one chlorine atom incorporated substitutionally on the silicon sublattice of TiSi₂ (C54 phase) 4.6 Å below the Si/Ti-terminated (131) surface, cell edges a₀ < b₀ < c₀ by r2SCAN+rVV10 on rescaled rev-vdW-DF2 geometries (remark: the same calculation in rev-vdW-DF2 missed its lab check on pure metals) => E_f(Cl_Si) vs. HCl(g) − 0.5 H₂(g) and solid Si 1.73 eV
Ti in place of one Si atom in the top plane of the Mo/Si-terminated tetragonal MoSi2(110) surface by rev-vdW-DF2 (remark: this method missed its lab check on pure metals) => formation energy of substitutional Ti on the Si site (referenced to the elemental solids) -0.41 eV, E_seg (vs. equivalent site 4.5 Å deep, negative when this site is preferred) -1.21 eV
Ag in place of one Mo atom 4.4 Å below the Mo(110) surface by rev-vdW-DF2 (remark: this method missed its lab check on pure metals) => formation energy of substitutional Ag on the Mo site (referenced to the elemental solids) 1.85 eV
single Ag-for-Ni substitution (site depth 3.8 Å) in Ni-terminated δ-Ni₂Si(100), indices refer to a cell with b < a < c by BEEF-vdW on rescaled rev-vdW-DF2 geometries (remark: the same calculation in rev-vdW-DF2 missed its lab check on pure metals; the clean slab may be magnetic) => substitution energy of Ag for Ni relative to solid Ag and ferromagnetic bulk Ni 2.10 eV
Hf in place of one Si atom in the top plane of the Ru/Si-terminated CsCl-type RuSi(110) surface by r2SCAN+rVV10 on rescaled rev-vdW-DF2 geometries (remark: the same calculation in rev-vdW-DF2 missed its lab check on pure metals) => formation energy of substitutional Hf on the Si site (referenced to the elemental solids) -0.71 eV, E_seg (vs. equivalent site 4.2 Å deep, negative when this site is preferred) -0.26 eV
Si in place of one Ir atom 1.8 Å below the Ir(100) surface by RPBE on rescaled rev-vdW-DF2 geometries (remark: the same calculation in rev-vdW-DF2 missed its lab check on pure metals; the real surface reconstructs, unlike this one) => formation energy of substitutional Si on the Ir site (referenced to the elemental solids) -0.52 eV, E_seg (vs. equivalent site 3.8 Å deep, negative when this site is preferred) -0.32 eV
one nickel atom incorporated on the aluminum sublattice of Al₃Sc at 2.5 Å below the Al/Sc-terminated (111) face by RPBE on rescaled rev-vdW-DF2 geometries (remark: the same calculation in rev-vdW-DF2 missed its lab check on pure metals) => substitutional formation energy referenced to ferromagnetic solid Ni and to solid Al 0.15 eV, E_seg (vs. equivalent site 4.9 Å deep, negative when this site is preferred) 0.18 eV
one tungsten atom incorporated on the silicon sublattice of NiSi at 2.5 Å below the Ni/Si-terminated (111) face, indices refer to a cell with b < a < c by rev-vdW-DF2 (remark: this method missed its lab check on pure metals; a whole plane shifted sideways, so it may depend on the slab's size) => formation energy of substitutional W on the Si site (referenced to the elemental solids) 2.56 eV, E_seg (vs. equivalent site 4.9 Å deep, negative when this site is preferred) -0.42 eV
Si in place of one Co atom 0.7 Å below the Si-terminated CoSi2(111) surface by BEEF-vdW on rescaled rev-vdW-DF2 geometries (remark: the same calculation in rev-vdW-DF2 missed its lab check on pure metals; the thin clean slab is slightly more stable with its upper planes slid) => substitution energy of Si for Co relative to solid Si and ferromagnetic bulk Co 0.97 eV, E_seg (vs. equivalent site 3.8 Å deep, negative when this site is preferred) -0.84 eV
S in place of one Rh atom 4.5 Å below the stepped Rh(211) surface by RPBE on rescaled rev-vdW-DF2 geometries (remark: the same calculation in rev-vdW-DF2 missed its lab check on pure metals; run without spin, though it may be magnetic) => S-for-Rh substitutional energy with μ(S) = E(H₂S, gas) − E(H₂, gas) and μ(Rh) = E(solid Rh) per atom 1.60 eV
Ru(0001) with one Ru atom 4.2 Å below the surface replaced by P by BEEF-vdW on rescaled rev-vdW-DF2 geometries (remark: the same calculation in rev-vdW-DF2 missed its lab check on pure metals) => E_form(P_Ru) with respect to PH₃(g) − 3/2 H₂(g) and solid Ru 0.37 eV
one Mo-for-Si substitution 2.5 Å deep in tetragonal WSi₂(112) with Si termination by r2SCAN+rVV10 on rescaled rev-vdW-DF2 geometries (remark: the same calculation in rev-vdW-DF2 missed its lab check on pure metals) => formation energy of substitutional Mo on the Si site (referenced to the elemental solids) 1.93 eV, E_seg (vs. equivalent site 4.4 Å deep, negative when this site is preferred) -0.33 eV
one magnesium atom incorporated on the rhodium sublattice of RhAl at 4.3 Å below the Al/Rh-terminated (110) face by RPBE on rescaled rev-vdW-DF2 geometries (remark: the same calculation in rev-vdW-DF2 missed its lab check on pure metals) => formation energy of substitutional Mg on the Rh site (referenced to the elemental solids) 2.67 eV
one ruthenium atom incorporated on the nickel sublattice of NiAl at 0.2 Å below the Al/Ni-terminated (110) face by r2SCAN+rVV10 on rescaled rev-vdW-DF2 geometries (remark: the same calculation in rev-vdW-DF2 missed its lab check on pure metals) => substitution energy of Ru for Ni relative to solid Ru and ferromagnetic bulk Ni 0.09 eV, E_seg (vs. equivalent site 4.2 Å deep, negative when this site is preferred) 0.19 eV